Computed values

reconstructed a-Al2O3 surface with F, recoil ejection of Al from the surface, Al launched straight out along the surface normal, E_recoil = 20.64 eV, 3×Al-O + 1×Al-F bonds, 2.74 Å under the highest atom, A = 1.11 nm², T = 0 K, one run by r2SCAN molecular dynamics (remark: a learned potential made the glass) => magnetic moment within the Al's atomic spheres (at 4.5 fs) 0.00 μB, magnetic moment within the Al's atomic spheres (at 9.26 fs) 0.00 μB, magnetic moment within the Al's atomic spheres (at 13.56 fs) 0.17 μB, magnetic moment within the Al's atomic spheres (at 19.34 fs) 0.25 μB, magnetic moment within the Al's atomic spheres (at 26.11 fs) 0.07 μB, magnetic moment within the Al's atomic spheres (at 32.48 fs) 0.00 μB
O-modified Al(111) (10.9 O nm⁻² added to the bare surface), recoil ejection of Al from the surface, out-of-plane outward kick to Al, recoil energy 9.519 eV, surface bonds 9 Al-Al and 3 Al-O, 0.68 Å below the highest atom, 0.83 nm² cell, T 0 K, one MD run by r2SCAN molecular dynamics => magnetic moment within the Al's atomic spheres (at 55.05 fs) 0.00 μB, magnetic moment within the Al's atomic spheres (at 66.6 fs) 0.00 μB, magnetic moment within the Al's atomic spheres (at 83.52 fs) 0.00 μB, magnetic moment within the Al's atomic spheres (at 104.52 fs) 0.10 μB